Computed values

orthorhombic Si$_2$N$_2$O in #36, Vac$_\text{N}$–F$_\text{O}$ pair, charge -1, spin 1/2, about C1 symmetry, nucleus: F with 1 Si at 1.68 Å, part of the defect, 1.68 Å from the atom with the most spin by HSE (remark: in a test radical the isotropic part was over 25% off the all-electron value) → principal ¹⁹F hyperfine value (smallest in size) 69.6 MHz, principal ¹⁹F hyperfine value (middle in size) 79.2 MHz, principal ¹⁹F hyperfine value (largest in size) 146 MHz, core-polarization part of the isotropic ¹⁹F hyperfine coupling -8.89 MHz
amorphous WO3 with 4.1 OH per nm² (a model of tungsten's native oxide), tricarbonyl(trimethylenemethane)ruthenium adsorbed on a full inhibitor layer of acetic acid (bound by AcOH + OH* → C2H3O2* + H2O; 3.4 per nm²), 1.46 nm² cell by transition-state theory on r²SCAN+rVV10 (remark: not checked against measurements; one patch of a glass that a learned potential made; with estimated vibrations) → Arrhenius activation energy of molecular desorption (250 °C) 0.56 eV, log10 of the prefactor of molecular desorption in s⁻¹ (250 °C) 17.6, log10 of the rate constant of molecular desorption in s⁻¹ (150 °C) 10.9, log10 of the rate constant of molecular desorption in s⁻¹ (250 °C) 12.2, log10 of the rate constant of molecular desorption in s⁻¹ (350 °C) 13.0
slab model of the orthorhombic Pbcn HfO$_2$ (010) surface (free-standing, 8 cation layers), indices defined for lattice constants 4.9, 5.7, 5.2 Å, nothing adsorbed by one-shot HSE06 on r²SCAN+rVV10 orbitals and geometries (remark: not checked against measurements) → surface energy (mean of both faces) 1.41 J/m2, energy relative to the bulk monoclinic (P21/c) phase 346.7 meV per cation, energy of the crystal that it was cut from relative to the bulk monoclinic (P21/c) phase 65.4 meV per cation
amorphous In-Ga-Zn oxide (In:Ga:Zn = 2:1:1), metal atom (of those within 4 Å) whose 1s level changes most at an O vacancy (charge +2) by HSE06 ΔSCF on r²SCAN geometries (remark: not checked against measurements; a learned potential made the glass; without the cell's charged background, about 0.2 eV higher per unit of positive charge; some sites aren't minima in HSE06; most sites include a lasting rearrangement of the glass) → core-level Zn 2p binding-energy shift (relative to its element's mean in the defect-free film, mean over 9 sites where that is Zn) 0.33 eV, core-level Zn 2p binding-energy shift (relative to its element's mean in the defect-free film, lowest of 9 sites where that is Zn) 0.13 eV, core-level Zn 2p binding-energy shift (relative to its element's mean in the defect-free film, highest of 9 sites where that is Zn) 0.61 eV
the aqueous cleavage of the Sb-O bond of Sb(OH)2-OSb(OH)2 (a cluster model of the native oxide of a III-V compound of Sb) by HF, 3 further explicit waters, etchant at 1 mol/L, associative path by ωB97M-V/SMD//B3LYP-D4 (remark: this method missed its lab check) → electronic energy of the reactant complex relative to the separated reactants -45.5 kJ/mol, electronic energy of the first transition state relative to the separated reactants (Sb-F forms and 2 H transfers) -26.9 kJ/mol, electronic energy of the first intermediate relative to the separated reactants (adduct) -33.3 kJ/mol, electronic energy of the second transition state relative to the separated reactants (2 H transfers) -20.4 kJ/mol, electronic energy of the second intermediate relative to the separated reactants (adduct) -61.1 kJ/mol, electronic energy of the product complex relative to the separated reactants -55.9 kJ/mol
amorphous Ga$_2$O$_3$, O atom (bonded to 3 Ga; 3.82 Å from the defect) at an O vacancy (charge 0; the missing O was bonded to 3 Ga; nearest metals Ga at 1.4 Å, Ga at 1.6 Å, Ga at 2.1 Å, Ga at 3.0 Å and Ga at 3.4 Å) by HSE06 on r²SCAN geometries (remark: such values missed their lab check; a learned potential made the glass) → quadrupole coupling C_Q of ¹⁷O 5.37 MHz
CNH(a) → NH(a) + C(a) on the copper (111) surface by RPBE//rev-vdW-DF2 → activation barrier from the adsorbed reactant 2.98 eV
Hf$_2$SnC MAX phase in #194, r2SCAN-optimized geometry by LAK + Boltzmann transport with a constant mean free path (remark: not checked against measurements) → transverse orbital magnetoresistance Δρ/ρ (averaged over three axes, with field times mean free path at 100 T nm) 0.75 %, transverse orbital magnetoresistance Δρ/ρ (averaged over three axes, with field times mean free path at 1000 T nm) 24 %, longitudinal orbital magnetoresistance Δρ/ρ (averaged over three axes, with field times mean free path at 100 T nm) 0.25 %, longitudinal orbital magnetoresistance Δρ/ρ (averaged over three axes, with field times mean free path at 1000 T nm) 6.2 %
reaction RhCp(CO)2* → Rh(CO)2* + (Cp)* on Rh(111) precovered with 5.1 H per nm², periodic surface cell of 1.57 square nanometres by r²SCAN+rVV10//rev-vdW-DF2 (remark: the same calculation in rev-vdW-DF2 missed its lab check on clean surfaces' barriers; only an estimate, as no saddle converged; the slab's lower magnetic state isn't used; DFT didn't follow the whole path) → activation barrier from the adsorbed reactant 0.49 eV, energy of the transition state relative to the gas-phase reactant -3.13 eV
hydroxylated m-ZrO$_2$(-111) surface (4.5 bridging OH/nm²), reaction C4H12NOSi* + H2O → C4H13NOSi + OH* at a full inhibitor layer of bis(dimethylamino)dimethylsilane (bound by SiMe2(NMe2)2 + H* → SiC4H12N* + C2H7N; 2.3 per nm²), 1.33 nm² periodic slab model by HSE06-D3(BJ)//r²SCAN+rVV10 (remark: r2SCAN+rVV10 missed its lab check on layers' densities and losses; a higher saddle may lie on the way) → activation barrier (from the adsorbed state) 1.57 eV, transition-state energy (relative to the separated reactants) 0.63 eV
gas-phase reaction SnH2(NMe2)2 → SnH2(NMe2) + NMe2 by a collision-limit estimate on ωB97M(2)//PBE0-D3(BJ) (remark: not checked against measurements) → log10 of an upper bound on the high-pressure rate constant in s⁻¹ (200 °C) -7.8, log10 of an upper bound on the high-pressure rate constant in s⁻¹ (300 °C) -2.9, log10 of an upper bound on the high-pressure rate constant in s⁻¹ (400 °C) 0.5
wurtzite-type GaN with yttrium substituted on 16.7% of the cation sites, (0001) film, biaxial strain ε = +1%, one Ga$_{40}$Y$_8$N$_{48}$ quasirandom cell, no domain walls by DFT-LDA (remark: not checked against measurements) → elastic constant C11 280 GPa, elastic constant C12 127 GPa, elastic constant C13 113 GPa, elastic constant C33 268 GPa, elastic constant C44 79 GPa
amorphous AlN, one H2 molecule by PBE0-D3(BJ) on r²SCAN+rVV10 geometries (remark: not checked against measurements; a learned potential made the glass; for the intact gas, which may also react with the glass) → solution energy at the lowest site (from the free gas, negative if bound, median over 5 cells) 0.40 eV
clean Si(001)-2×1, reaction GeH3SiH3(g) → GeH3* + SiH3* (dissociative adsorption; the two halves go to opposite ends of two neighbouring dimers) at whichever two nearby dimer atoms give the lowest path (bare Si and bare Si), 2.36 nm² cell by r²SCAN+rVV10 (remark: other bonds change too) → zero-point correction to the activation barrier (from the adsorbed state) -0.06 eV, zero-point correction to the transition-state energy (relative to the separated reactants) -0.04 eV, zero-point correction to the reaction energy (from the separated reactants to the product) 0.05 eV
an extra Ca atom in amorphous silicon oxycarbide with 9% C and no H, mean over cells' lowest sites by r²SCAN (remark: not checked against measurements; the glass is a bond-switching model; a charge between them is left out, as it didn't stay on the guest) → transition level above valence band (+2/0) 2.83 eV
dissociative electron capture by gaseous MoF(NH$_2$) to form the MoF⁻ anion and neutral NH$_2$ by PBE0-D3(BJ)//ωB97X-D3(BJ) (remark: not checked against measurements; a ground state's spin is unsure) → thermochemical threshold energy at 0 K 2.78 eV